Computed values

According to r2SCAN, NaTaN2 [I-42d, No. 122] has a shear modulus of 38 GPa and a Young modulus of 97 GPa.
At the r2SCAN level, Al15TiW8O48 [P312, No. 149] shows an average volume per atom of 9.4 Å3/atom.